Task: estimate the PBEsol result for ordered K0.25Rb0.75LiTe (I4mm, #107).
Answer: isotropic aggregate V_S 1.749 km s⁻¹ and elastic Debye temperature θ_D 184.6 K

Q: What does HSE06 give for a V_{Sn}[0] center (next to 3 Ge and 1 Sn) in ordered Sn0.5Ge0.25Si0.25 (P-6m2, #187) (32 atoms per supercell, pure elements as reference) (remark: doubtful: it includes the strain energy of another functional's geometry)?
A: The formation energy E_f is 3.0 eV.

Q: What does HSE06+D3(BJ) give for an As_{Se} center (next to 3 Hf) in Hf2PtS4Se2 (P3m1, #156) (x_As = 7.14%)?
A: The calculated largest E_g near the Fermi energy is 0.624 eV and the calculated ε(lowest unoccupied) − ε(highest occupied) is 0.000 eV.

Task: estimate the r2SCAN result for Co (Fm-3m, #225).
Answer: a-axis length 3.511 Å, D_calc 9.043 g/cm3, average nearest-neighbour interatomic distance 2.483 Å and mean interatomic distance between cobalt and its 12 nearest neighbouring atoms 2.483 Å
In experiments on Co (Fm-3m), a = 3.561 Å (cubic) and the density is 8.7 g/cm³ (β, 293 K).

Q: What does HSE06 give for Fe5CoNi4 (P4/m, #83)?
A: The magnetic moment per atom is 2.0 μB/atom.

Q: What does PBEsol give for SrPt4Sb6 (C2/c, #15)?
A: The average volume per atom is 24 Å^3/atom.

Task: estimate the PET-OMat-S (machine-learned potential) result for the (100) surface of CoNiSi4 (Pmmn) (5.6 Å film).
Answer: surface energy γ 1.5 J m-2

Q: What does r2SCAN give for Ta2WC3(001) (I4/mmm, #139) (13.2 Å slab)?
A: The average DOS within approximately ±0.2 eV of the Fermi level is 0.381 states/eV per atom.

Q: What does PBEsol give for Hf4MnRh3(110) (P4/mmm, #123) (11.4 Å slab)?
A: The average DOS within approximately ±0.2 eV of the Fermi level is 0.728 states/eV per atom.

Task: estimate the PBEsol result for Ag3Al(100) (C2/m, #12) (10.0 Å slab).
Answer: average DOS within approximately ±0.2 eV of the Fermi level 0.302 states/eV per atom

Q: What does rev-vdW-DF2 give for the (110) surface of Ti2NbSb (P4/mmm) (12.2 Å film)?
A: The calculated bandgap is 0.0 eV.

Task: estimate the PBEsol result for a neutral Ni vacancy (next to 2 Ag, 7 Co and 3 Ni) in Co4Ni3Ag (P2/m) (32-atom cell, from the pure elements).
Answer: formation energy E_f 1.7 eV

Q: What does LDA give for SnPtO4(010) (Cmmm, #65) (13.2 Å slab) (remark: doubtful)?
A: The workfunction is 6.4 eV.

Q: What does HSE06 give for a Ga_{Sn} center in ZnSnF6 (R-3, #148) (substituted fraction x = 1/4) (remark: doubtful: the run may have ended in a false, metastable or unconverged electronic or spin state)?
A: The calculated largest E_g near the Fermi energy is 5.690 eV and the calculated ε(lowest unoccupied) − ε(highest occupied) is 0.000 eV.

Q: What does r²SCAN+SOC give for a V_{Ag}[0] center (site 3 of 3) in Ag5Al3 (C2/m, #12) (24-atom simulation cell)?
A: The average DOS within approximately ±0.4 eV of the Fermi level is 0.252 states/eV per atom.

Q: What does PBEsol give for TaNi(001) (P4/nmm, #129) (17.3 Å slab)?
A: The average DOS within approximately ±0.2 eV of the Fermi level is 0.745 states/eV per atom.

Task: estimate the r2SCAN result for a P_{As} center in BaRh2SnAs (I4mm, #107) (substituted fraction x = 1/5).
Answer: a-axis length 4.145 Å, c-axis lattice parameter 13.54 Å, average distance from the dopant site to its 4 nearest neighbors 2.292 Å and relative change in volume per atom -0.660 %

Task: estimate the r2SCAN result for MgYAu2 (P4/mmm, #123).
Answer: average volume per atom 20 Å^3/atom

Task: estimate the r2SCAN result for a Ga_{In}[0] center in ordered TiPdIn0.5Ga0.5 (P-6m2, #187) (36-atom simulation cell).
Answer: average outward breathing displacement of the defect's nearest neighbours -0.070 Å and largest displacement of a host atom 0.084 Å

Task: estimate the r2SCAN result for Pd3Au3Ga2 (P-62m, #189).
Answer: average DOS within approximately ±0.2 eV of the Fermi level 0.428 states/eV per atom

Task: estimate the MACE-MPA-0 (machine-learned potential) result for an Au_{Ni} center in NiGa5 (I4/mcm, #140) (substituted fraction x = 1/4).
Answer: energy of substitution 0.9 eV

Task: estimate the PBEsol+D3 result for a V_{Sb}[0] center (next to 1 Al, 2 Ga and 1 In) in InGa4AlSb6 (P2, #3) (24 atoms per supercell, pure elements as reference) (remark: doubtful: it includes the strain energy of another functional's geometry).
Answer: formation energy E_f 2.5 eV

Task: estimate the PBEsol result for Ba5Mg(110) (P4/mmm, #123) (6.1 Å slab).
Answer: workfunction 2.4 eV

Task: estimate the r²SCAN+SOC result for a neutral Rh-on-Al antisite in Hf3RhCoCuAl3 (P-6) (27-atom cell, from the pure elements) (remark: doubtful: it includes the strain energy of another functional's geometry).
Answer: formation energy E_f 0.2 eV